First-principles data

| crystal | system | functional | remark | result |
|---|---|---|---|---|
| clean Ga-adatom GaN(0001)-(2×2) surface | neutral Zn atom on Ga's site, 1.05 nm² supercell | r²SCAN+rVV10 | the polar slab has an unscreened field | Bader charge of the Zn atom (in an adatom's place) 0.03 e; Bader charge of the Zn atom (in the top atomic layer (a site that bears an adatom)) 1.01 e; Bader charge of the Zn atom (in the top atomic layer (a threefold site)) 1.10 e; Bader charge of the Zn atom (in the third atomic layer) 1.10 e; Bader charge of the Zn atom (in the fifth atomic layer) 1.11 e |
| ZnF2(110) surface | top Zn atom (originally bonded to 5 F) carrying 2 hfac (the surface has 2 F fewer), 1.65 nm² supercell | r²SCAN+rVV10 | a state may be metastable | atoms-in-molecules (AIM) Bader charge of Zn 1.53 e; summed ligand Bader charge -1.47 e; outward displacement of the Zn atom 0.29 Å; minimum bond length of the Zn atom to the surface 2.01 Å; number of unbroken bonds between the Zn atom and the surface 4 |